DFT results

compound & system & method & remark & domain-wall motion barrier without the defect, for the same wall area [eV] \\
\hline
Sc_Al–O_N pair at the 180° (11-20) domain wall in wurtzite AlN & armchair inversion domain wall kept flat as it moves, net defect charge +1, positions (0.333, 0.667, 0) and (-0.333, 0.333, 0) in the non-polar parent unit cell, 107 Å² of wall per defect pair & LDA on r²SCAN+rVV10 geometries & not checked against measurements & 1.946 \\
F in place of O at the head-to-tail 90° domain wall on (101) in tetragonal PbTiO3 & charge +1, defect at (0.5, 0, 0.5) of the non-polar parent's cell, one defect per 89 Å² of wall & r²SCAN on r²SCAN+rVV10 geometries & not checked against measurements; a lower bound & 0.047 \\
Al in place of Hf paired with a vacancy of O at the 180° domain wall on (100) in polar orthorhombic (Pca21) HfO2 & with the tetragonal pattern kept and the polar layers in register, charge +1, defect at (0, 0, 0) and (0.25, -0.25, -0.25) of the non-polar parent's cell, 3-fold O site, one defect per 51 Å² of wall, wall moving with oxygen staying in its cation tetrahedron & HSE06 on r²SCAN+rVV10 geometries & not checked against measurements; depends on the cell's width & 0.337 \\
Gd in place of Hf paired with a vacancy of O at the 180° domain wall on (010) in polar orthorhombic (Pca21) HfO2 & with the tetragonal pattern reversed and the polar layers in register, which is locally Pbca, charge +1, defect at (0, 0, 0) and (0.25, -0.25, -0.25) of the non-polar parent's cell, 3-fold O site, one defect per 53 Å² of wall, wall moving with oxygen crossing the cation plane & r²SCAN+rVV10 & not checked against measurements & 0.826 \\
a proton bound to N at the 180° domain wall on (21-30) in wurtzite AlN & an IDB* with a kink every 2½ cells, whose step moves those kinks, charge +1, one defect per 82 Å² of wall & HSE06 on r²SCAN+rVV10 geometries & not checked against measurements & 1.011 \\
substitutional La on the Zr site with a paired O vacancy at the 180° domain boundary on the (100) plane in polar Pca2₁ ZrO2 & with the tetragonal pattern reversed and the polar layers in register, charge +1, defect at (0, 0, 0) and (0.25, -0.25, -0.25) of the non-polar parent's cell, 3-fold O site, one defect per 51 Å² of wall, wall moving with oxygen crossing the cation plane & r²SCAN on r²SCAN+rVV10 geometries & not checked against measurements & 0.071 \\
N replacing O at the 180° (100) DW in tetragonal-phase PbTiO3 & a and b constrained to SrTiO3 substrate values, total defect charge q = -1, defect at x, y, z = (0.5, 0, 0.5) in the non-polar parent phase cell, one per 65 Å² of wall area, no bowing or kinks during wall motion & LDA on r²SCAN+rVV10 geometries & not checked against measurements; may not be converged with the cell's length & 0.360 \\
N-site vacancy defect within a 180° ferroelectric domain wall lying in the (11-20) plane of wurtzite AlN & armchair inversion domain wall, charge state q = +1, areal defect density 1/(107 Å²), flat-wall motion & r²SCAN on r²SCAN+rVV10 geometries & not checked against measurements & 2.048 \\
Fe in place of Ti paired with a vacancy of O at the head-to-tail 90° domain wall on (101) in tetragonal PbTiO3 & charge +1, defect at (0.5, 0.5, 0.5) and (0.5, 0.5, 0) of the non-polar parent's cell, one defect per 89 Å² of wall & PBEsol on r²SCAN+rVV10 geometries & not checked against measurements; a lower bound & 0.047 \\
180° domain wall on (100) in ferroelectric orthorhombic Pca2_1 HfO2 with Ta substituted for Hf at the wall & tetragonal order retained and polar layers in registry across the DW, defect charge +1, site (0, 0, 0) of the nonpolar reference cell, 1 defect/51 Å² of DW, DW propagation by intra-tetrahedral O displacement & r²SCAN on r²SCAN+rVV10 geometries & not checked against measurements; depends on the cell's width & 0.321 \\
substitutional Sn on the Nb site at the 180° (11-20) domain wall of LiNbO3 (R3c) & on the Y wall with the defect in charge state -1 at (0.5, 0.5, 0.5) of the paraelectric parent's rhombohedral cell, one defect every 82 Å² of wall & LDA on r²SCAN+rVV10 geometries & not checked against measurements & 0.141 \\
Y in place of Hf at the 180° domain wall on (010) in polar orthorhombic (Pca21) Hf0.5Zr0.5O2 & with the tetragonal pattern kept and the polar layers in register, cations ordered in planes that alternate along c, at +1% biaxial strain across the polar axis, charge -1, defect at (0, 0, 0) of the non-polar parent's cell, one defect per 53 Å² of wall, wall moving with oxygen staying in its cation tetrahedron & HSE06 on r²SCAN+rVV10 geometries & not checked against measurements & 0.206 \\
180° domain wall on (100) in ferroelectric orthorhombic Pca2_1 Hf0.5Zr0.5O2 with N substituted for O at the wall & tetragonal mode preserved across the wall, polar layers in registry, layered cation order along c, q = -1, defect at (0.25, 0.75, 0.25) in the nonpolar parent cell, 3-fold coordinated O site, one defect per 51 Å² of wall, wall motion with O remaining in its cation tetrahedron & HSE06 on r²SCAN+rVV10 geometries & not checked against measurements; depends on the cell's width & 0.297 \\
substitutional La on the Hf site with a paired O vacancy at the 180° domain boundary on the (010) plane in polar Pca2₁ HfO2 & with the tetragonal pattern reversed and the polar layers in register, which is locally Pbca, charge +1, defect at (0, 0, 0) and (0.25, -0.25, -0.25) of the non-polar parent's cell, 3-fold O site, one defect per 53 Å² of wall, wall moving with oxygen staying in its cation tetrahedron & PBEsol on r²SCAN+rVV10 geometries & not checked against measurements & 1.937 \\
a vacancy of N at the 180° domain wall on (10-10) in wurtzite GaN & the zigzag inversion boundary IDB*, charge +3, one defect per 99 Å² of wall, wall moving held flat & r²SCAN+rVV10 & not checked against measurements & 3.439 \\
Sc in place of Hf at the 180° domain wall on (010) in polar orthorhombic (Pca21) HfO2 & with the tetragonal pattern kept and the polar layers in register, charge -1, defect at (0, 0, 0) of the non-polar parent's cell, one defect per 53 Å² of wall, wall moving with oxygen staying in its cation tetrahedron & PBEsol on r²SCAN+rVV10 geometries & not checked against measurements & 0.234 \\
Na-on-Pb substitution at the (101) wall between head-to-tail 90° domains in tetragonal PbTiO3 & net defect charge -1, site x = 0, y = 0, z = 0 in the nonpolar parent's cell, 89 Å² of domain boundary per defect & PBEsol on r²SCAN+rVV10 geometries & not checked against measurements; a lower bound & 0.047 \\
Al-doped Pca21 Hf0.5Zr0.5O2 (Al_Hf + V_O pair at a head-to-tail 90° DW, wall plane (011)) & a twin that exchanges b and c, by the operation (a,c,b), cations ordered in planes that alternate along a, charge +1, defect at (0, 0, 0) and (0.25, -0.25, -0.25) of the non-polar parent's cell, 3-fold O site, one defect per 75 Å² of wall, wall moving with oxygen staying in its cation tetrahedron & r²SCAN+rVV10 & not checked against measurements & 0.067 \\
substitutional La on the Hf site with a paired O vacancy at the 180° domain boundary on the (100) plane in polar Pca2₁ Hf0.5Zr0.5O2 & with the tetragonal pattern reversed and the polar layers in register, cations ordered in planes that alternate along c, charge +1, defect at (0, 0, 0) and (0.25, -0.25, 0.25) of the non-polar parent's cell, 3-fold O site, one defect per 51 Å² of wall, wall moving with oxygen crossing the cation plane & r²SCAN on r²SCAN+rVV10 geometries & not checked against measurements & 0.105 \\
180° domain wall on (010) in ferroelectric orthorhombic Pca2_1 HfO2 with N substituted for O at the wall & 3-coordinate O site, defect at (0.25, 0.75, 0.25) of the nonpolar prototype cell, charge state -1, one per 53 Å² of a wall that preserves the tetragonal pattern and polar-layer registry and moves with each O staying in its cation tetrahedron & r²SCAN+rVV10 & not checked against measurements & 0.264 \\
O vacancy at the 180° domain wall on (100) in tetragonal PbTiO3 & a and b constrained to SrTiO3 substrate values, total defect charge q = +2, defect at x, y, z = (0, 0.5, 0.5) in the non-polar parent phase cell, one per 65 Å² of wall area, no bowing or kinks during wall motion & r²SCAN+rVV10 & not checked against measurements & 0.317 \\
Hf in place of Al at the 180° domain wall on (10-10) in wurtzite AlN & the zigzag inversion boundary IDB*, at -2% biaxial strain across the polar axis, charge +1, one defect per 92 Å² of wall, wall moving held flat & r²SCAN on r²SCAN+rVV10 geometries & not checked against measurements & 3.798 \\
vacancy of O at the head-to-tail 90° domain wall on (011) in polar orthorhombic (Pca21) HfO2 & a twin that exchanges b and c, by the operation (a,c,b), charge +2, defect at (0.25, 0.75, 0.75) of the non-polar parent's cell, 3-fold O site, one defect per 74 Å² of wall, wall moving with oxygen staying in its cation tetrahedron & r²SCAN+rVV10 & not checked against measurements & 0.069 \\
180° domain wall on (010) in ferroelectric orthorhombic Pca2_1 ZrO2 with Ga substituted for Zr at the wall & locally Pbca boundary, tetragonal motif reversed, polar layers not offset, defect with charge -1 at (0, 0, 0) in the paraelectric parent cell, 54 Å² of boundary per defect, boundary motion via O ions crossing the metal-atom plane & PBEsol on r²SCAN+rVV10 geometries & not checked against measurements & 0.650 \\
O in place of N at the 180° domain wall on (21-30) in wurtzite AlN & an IDB* with a kink every 2½ cells, whose step moves those kinks, at +2% biaxial strain across the polar axis, charge +1, one defect per 82 Å² of wall & HSE06 on r²SCAN+rVV10 geometries & not checked against measurements & 0.824 \\
Y_Hf at the head-to-tail 90° (011) DW in o-HfO2 (Pca21) & b↔c twin, twin operation (a,c,b), charge state -1, defect at (0.5, 0.5, 0) in the nonpolar parent cell, wall area 74 Å² per defect, O atoms remain in their cation tetrahedra during wall motion & r²SCAN+rVV10 & not checked against measurements & 0.069 \\
calcium substituting for aluminum at the 180-degree domain wall on (21-30) in wurtzite AlN & array of kinks spaced 2.5 cells apart on an IDB*, wall moves as the kinks move, defect of charge -1, wall area 82 Å²/defect & LDA on r²SCAN+rVV10 geometries & not checked against measurements & 0.976 \\
germanium substituting for aluminum at the 180-degree domain wall on (10-10) in wurtzite AlN & inversion boundary IDB* with zigzag structure, defect with q = +1, periodic wall area 185 Å² per defect, wall moved without bending & PBEsol on r²SCAN+rVV10 geometries & not checked against measurements & 5.594 \\
Sc replacing Ti at the 180° (100) DW in tetragonal-phase PbTiO3 & a and b constrained to SrTiO3 substrate values, total defect charge q = -1, defect at x, y, z = (0.5, 0.5, 0.5) in the non-polar parent phase cell, one per 65 Å² of wall area, no bowing or kinks during wall motion & LDA on r²SCAN+rVV10 geometries & not checked against measurements; may not be converged with the cell's length & 0.360 \\
180° domain wall on (100) in ferroelectric orthorhombic Pca2_1 Hf0.5Zr0.5O2 with Zr substituted for Hf at the wall & tetragonal distortion pattern retained, polar layers in registry, cations ordered in alternating (001) planes, q = 0, defect at fractional coordinates (0, 0, 0) of the nonpolar parent, 51 Å² of wall per defect, wall migration without O atoms leaving their cation tetrahedra & r²SCAN on r²SCAN+rVV10 geometries & not checked against measurements; depends on the cell's width & 0.292 \\
substitutional Mo on the Nb site at the 180° (11-20) domain wall of LiNbO3 (R3c) & on the Y wall with the defect in charge state +1 at (0.5, 0.5, 0.5) of the paraelectric parent's rhombohedral cell, one defect every 82 Å² of wall & r²SCAN on r²SCAN+rVV10 geometries & not checked against measurements & 0.214 \\
Zr in place of Nb at the 180° domain wall on (11-20) in R3c LiNbO3 & the Y wall, charge -1, defect at (0.5, 0.5, 0.5) of the non-polar parent's rhombohedral cell, one defect per 82 Å² of wall & PBEsol on r²SCAN+rVV10 geometries & not checked against measurements & 0.172 \\